polar o-phase of Hf0.5Zr0.5O2 (Pca2₁), (111) film at +2% biaxial strain, one quasi-random Hf16Zr16O64 cell, uniform polarization reversal through the tetragonal structure
functional: r²SCAN+rVV10
remark: this method missed its lab check; real films switch at far lower fields
forward intrinsic coercive field (maximum-slope estimate from the switching path): 11.5 MV/cm
intrinsic coercive field from max. dE/dP along the path, backward switching: 11.1 MV/cm

aqueous cleavage of the Ge-O bond of GeH3-OH by H2O2 (keeping its O-O bond), 3 further explicit waters, etchant at 1 mol/L, an alternative to the lowest path found, associative path
functional: ωB97M-V/SMD//B3LYP-D4
remark: this method missed its lab check; rough, as a constrained structure stands in for a saddle
largest free energy barrier at 25 °C measured from the reactants or any preceding minimum: 92.6 kJ/mol

gas-phase ion-pair formation e⁻ + NMe2Pr → nPr⁺ (rearranged) + NMe2⁻ + e⁻, parent molecule: N,N-dimethylpropylamine
functional: ωB97M-V//ωB97X-D3(BJ)
remark: not checked against measurements
thermochemical threshold at 0 K: 9.89 eV

amorphous multicomponent oxide with In, Ga and Zn cations in a mole ratio of 3:1:1, Ga atom (bonded to 4 O; 3.97 Å from the defect) at an O vacancy (charge +2; the missing O was bonded to 2 In, 1 Ga and 1 Zn; nearest metals Zn at 2.1 Å, In at 2.5 Å, In at 2.5 Å, Ga at 2.7 Å and In at 3.5 Å)
functional: r²SCAN
remark: such values missed their lab check; a learned potential made the glass; includes a lasting rearrangement of the glass; the sign means little, as η is near 1
nuclear quadrupole coupling constant C_Q of ⁷¹Ga: 18.9 MHz
EFG tensor asymmetry: 0.90

the gas-phase dissociation MnS → Mn + S
functional: CCSD(T)//ωB97X-D3(BJ)
remark: not checked against measurements
ΔE_diss(0 K): 2.79 eV

one Ti atom filling a single Ni vacancy 4.0 Å beneath the Ni/Si-terminated (111) facet of NiSi, axes b < a < c
functional: r²SCAN+rVV10 on rescaled rev-vdW-DF2 geometries
remark: the same calculation in rev-vdW-DF2 missed its lab check on pure metals
substitution energy ΔE_sub (Ti source: solid Ti, Ni sink: bulk ferromagnetic Ni): 1.28 eV

interstitial fluorine in amorphous indium gallium zinc oxide (In:Ga:Zn = 1:1:4), at a site where it rests at charge -1 as a fluoride ion, with F bonded to Zn at 2.02 Å, Zn at 2.07 Å, In at 2.23 Å, Fermi level at the conduction band minimum, against ½F2
functional: r²SCAN
remark: a learned potential made the glass; not checked against measurements; one site in one model
formation energy at charge -1: -3.26 eV

AuAl2 (space group Fm-3m), bound O–vacancy pair, with the vacancy on the Al site,, O next to 3 Al, one Au atom moved from its own site to a site of Al, including the vacancy's formation, O taken from O2 gas, removed Al referred to the pure element
functional: RPBE on rescaled r²SCAN geometries
remark: not checked against measurements
solution energy without ZPE correction: -0.78 eV
E_sol incl. r2SCAN ZPE: -0.76 eV

gas-phase reaction TiH(NEt2)3 → Ti(NEt2)2 + HNEt2
functional: r²SCAN-D4//PBE0-D3(BJ)
remark: not checked against measurements
ΔH_rxn at 298 K: 248.7 kJ/mol

the reaction SiBr3CH3* → SiBr2CH3* + Br* on Si-terminated TiSi(210) (axes b < c < a)
functional: harmonic transition-state theory on rev-vdW-DF2
remark: this method missed its lab check on barriers
log10(k_1/s⁻¹), forward step, T = 200 °C: 10.6
log10(k_1/s⁻¹), forward step, T = 300 °C: 10.9
log10(k_1/s⁻¹), forward step, T = 400 °C: 11.1
log10 of the backward rate constant in site⁻¹ s⁻¹ at 300 °C and unit coverages: -4.0
log10 of the reaction probability per incident gas molecule at 300 °C: -0.1

diamond cubic Si (space group Fd-3m), interstitial N next to interstitial O, charge +1, Cs symmetry, local vibrational mode: the highest of 6
functional: r²SCAN
proportion of the vibrational mode's kinetic energy localised on the nitrogen of the defect: 0.82
mode KE fraction on one Si (1.75 Å from defect N): 0.06
proportion of the vibrational mode's kinetic energy localised on the oxygen of the defect: 0.05
mode KE fraction on one Si (1.72 Å from defect N): 0.04
mode KE fraction on one Si (1.74 Å from defect N): 0.03
displacement angle θ relative to ⟨111⟩ (defect N): 10 degrees

C–Al pair (neutral atoms, isolated), lowest electronic state found, relative to the separate atoms
functional: scalar-relativistic PBE0
remark: not checked against measurements
V(r = 0.3 Å): 866.3 eV
V(r = 0.35 Å): 608.2 eV
V(r = 0.4 Å): 433.9 eV
V(r = 0.45 Å): 314.6 eV
V(r = 0.5 Å): 232.0 eV
V(r = 0.6 Å): 132.9 eV

interstitial H in amorphous In-Ga oxide (In:Ga = 1:1), 180-atom sample no. 5
functional: r²SCAN + transition-state theory
remark: a learned potential made the glass; the activation energy is too high, to judge by measurements
activation energy of the defect diffusion coefficient, charge +1, 100–400 °C: 1.22 eV
base-10 logarithm of the diffusivity prefactor D_0 in cm²/s in the +1 charge state, 100–400 °C: -1.2

the seventh transition state in the aqueous cleavage of the Si-N bond of Si(NH2)2F-NHSiH3 (a cluster model of silicon nitride) by NH2OH (by its O), 3 further explicit waters, etchant at 1 mol/L, associative path; at this point: H transfer
functional: B3LYP-D4/C-PCM
internuclear distance of the scissile Si–N bond to the leaving group: 2.019 Å
magnitude of the imaginary vibrational frequency: 1002 1/cm

a 6-atom Au cluster on Pt(111), unreacted with the surface
functional: RPBE
remark: the same calculation in r2SCAN+rVV10 missed its lab check; a larger cell may hold a lower, longer shape
energy of the heaped or upright form less the flat-lying form: 0.29 eV

amorphous multicomponent oxide with In, Ga and Zn cations in a mole ratio of 5:1:6, In atom (bonded to 5 O; 3.57 Å from the defect) at an O vacancy (charge +2; the missing O was bonded to 1 In and 3 Zn; nearest metals Zn at 2.0 Å, In at 2.3 Å, Zn at 2.4 Å, Zn at 2.5 Å and In at 3.6 Å)
functional: HSE06 on r²SCAN geometries
remark: such values missed their lab check, which had only other elements; a learned potential made the glass
indium-115 quadrupolar coupling C_Q: -81 MHz

decomposition of adsorbed Co(cyclo[CCHCHCHCH]) to an adsorbed cobalt atom and adsorbed cyclo[CCHCHCHCH] on the CoAl(110) surface terminated by both aluminum and cobalt
functional: harmonic transition-state theory on optB88-vdW//rev-vdW-DF2
remark: the same calculation in rev-vdW-DF2 missed its lab check on barriers; the program warned about an electronic state; the saddle has no imaginary mode on a rigid slab
log10 of the backward rate constant in site⁻¹ s⁻¹ at 300 °C and unit coverages: 11.1

monoclinic (P21/c) ZrO2 with Ge on 6.25% of the cation sites, clamped to the polar phase's (001) plane at 0% biaxial strain, in its own lowest orientation, one quasi-random Zr30Ge2O64 cell
functional: r²SCAN+rVV10
effective CN of Ge: 5.6
mean bond length around Ge: 1.930 Å
effective CN of Zr: 6.6
mean bond length around Zr: 2.140 Å
effective CN of O: 3.3
mean bond length around O: 2.123 Å

freestanding (111)-oriented HfO2 thin film 5 cation layers thick, cut from the ferroelectric orthorhombic Pca2_1 phase, polar axis c, with 4 × (O replaced by 2 F) on each face per 45 Å² cell
functional: r²SCAN+rVV10
remark: not checked against measurements
d_1,2 (cation layers numbered from the P+ surface): 3.183 Å
d_2,3 (cation layers numbered from the P+ surface): 2.946 Å
d_3,4 (cation layers numbered from the P+ surface): 2.979 Å
d_4,5 (cation layers numbered from the P+ surface): 3.342 Å

gas-phase reaction Ta(NEt2)5 → Ta(NEt2)4 + NEt2
functional: ωB97M-V//PBE0-D3(BJ)
remark: not checked against measurements
bond-breaking enthalpy at 298 K: 257.1 kJ/mol
ΔG (298 K, 1 bar): 180 kJ/mol
ΔG (500 K, 1 bar): 131 kJ/mol
ΔG (700 K, 1 bar): 84 kJ/mol

Au_1 on monolayer WSe2
functional: HSE06+D3(BJ)//r²SCAN+rVV10
remark: the same calculation in r2SCAN+rVV10 missed its lab check on metal adatoms
adsorption energy referenced to the isolated gas-phase atom (negative if bound): -0.938 eV

ceria (CeO2), ruthenium interstitial
functional: HSE06
remark: a lower state may be missing; a charge may not be stable; this method missed its lab check on levels
E_ZPL (hole capture, initial charge +3): 2.10 eV
reorganisation energy λ for hole capture by a centre of charge +3: 1.58 eV
⟨ħω⟩ (h⁺ capture, initial q = +3): 39 meV
HR factor S, lower limit (h⁺ capture, charge state +3): 40.9
classical hole capture barrier from the configuration coordinate diagram (initial charge +3): 0.04 eV

clean Ru(0001), pivalic acid adsorbed, 1.01 nm² cell
functional: transition-state theory on optB88-vdW//r²SCAN+rVV10
remark: not checked against measurements
molecular desorption activation energy from the local Arrhenius slope at 250 °C: 1.06 eV
common logarithm of k_des in s⁻¹ for the molecularly adsorbed species leaving intact at 150 °C: 4.8
common logarithm of k_des in s⁻¹ for the molecularly adsorbed species leaving intact at 250 °C: 7.2
common logarithm of k_des in s⁻¹ for the molecularly adsorbed species leaving intact at 350 °C: 8.8
common logarithm of k_des in s⁻¹ for the molecularly adsorbed species leaving intact at 450 °C: 10.0

P⁻ formation from gas-phase PN⁻ by nitrogen atom loss, parent molecule: phosphorus mononitride
functional: ωB97M-V//ωB97X-D3(BJ)
remark: not checked against measurements
ΔE_diss(0 K): 5.63 eV

gas-phase dissociation AlHMe⁻ → AlH⁻ + CH3
functional: ωB97M-V//ωB97X-D3(BJ)
remark: not checked against measurements
ΔE_diss(0 K): 2.76 eV

NH3 on the (110) surface of molybdenum precovered with 1.8 CH2CHCH2 species per nm², 1.12 nm² cell
functional: rev-vdW-DF2
total net Bader charge summed over the adsorbate atoms: 0.04 e
adsorption-induced work function shift Δφ: -0.52 eV
upper end of the adsorbate's harmonic vibrational spectrum: 3422 1/cm

gaseous CFBrI2, name: bromofluorodiiodomethane
functional: ωB97M-V//ωB97X-D3(BJ)
vertical ionization energy: 9.50 eV

gas-phase dipolar dissociation e⁻ + SbH2(SiH3) → SbH2⁻ + SiH3⁺ + e⁻
functional: CCSD(T)//ωB97X-D3(BJ)
remark: not checked against measurements
thermochemical threshold at 0 K: 9.17 eV

P42/nmc tetragonal Hf0.5Zr0.5O2:(Sc,F), Sc on 6.25% of cation sites, F on 3.12% of anion sites, stress-free, one quasi-random Hf15Zr15Sc2O62F2 cell
functional: LDA
remark: not checked against measurements
computed energy gap (counting any defect levels): 4.15 eV

Be–Zn pair (neutral atoms, isolated), lowest electronic state found, spin-unrestricted
functional: scalar-relativistic CCSD(T)
remark: unlike r2SCAN's
excess of α over β electrons at an interatomic distance of 1.6 Å: 0.00

supported Cu_6 cluster on a (2×1)-reconstructed Si0.5Ge0.5(100) slab with fully H-capped dimers (one H on each of the two atoms), unreacted with the surface
functional: PBEsol
remark: the same calculation in r2SCAN+rVV10 missed its lab check; a larger cell may hold a lower, longer shape; rests on an intact structure that is metastable against reacting with the surface; the flat form isn't level
energy of the heaped or upright form less the flat-lying form: -0.05 eV

amorphous SiO2 surface with OH at an areal density of 4.1 nm⁻², C atom (in C3H8HfN; bonded to 3 H and N) of the adsorbed product of the step O-H* + (O)2Hf(NEtMe)2* → (O)3Hf(NEtMe)* + HNEtMe (earlier: Hf(NEtMe)4 binds at O-H and loses NEtMe as HNEtMe, then the grafted group loses NEtMe as HNEtMe to another O-H), coverage 0.69 per nm²
functional: HSE06 ΔSCF on r²SCAN+rVV10 geometries
remark: not checked against measurements; one small patch, and a learned potential made the glass; the surface is metastable, as it has a lower form; the product may have lower forms
C 1s core-level shift relative to C bonded to 3 H and one N in gas-phase Hf(NEtMe)4: 0.59 eV